Computed values

Task: estimate the ωB97X-D3(BJ) result for the gas-phase reaction Mo(CH₂CHCH₂)₄ + N₂H₄ → Mo(CH₂CHCH₂)₃(NH₂NH) + CH₃CHCH₂.
Answer: r(Mo–C) of the reacting bond in the first reactant 2.29 angstrom, Mo-C Mayer BO (reacting bond, reactant 1) 1.93, atomic charge of Mo in the first reactant from Hirshfeld population analysis 0.48 e, d(H–N) of the reacting bond in the second reactant 1.02 angstrom and Mayer bond order of the second reactant's reacting hydrogen–nitrogen bond 0.99